- transition-state structure for C diffusing into the Ir(100) slab, 1.7 C atoms/nm², between its most stable site on the surface and that up to 2.15 Å deep: rev-vdW-DF2 (remark: the real surface reconstructs, unlike this one) vibrational wavenumber of C in the frozen host (lower of two modes normal to the path) 356 1/cm, wavenumber ν̃ of the higher of two localised C modes across the path in a static lattice 853 1/cm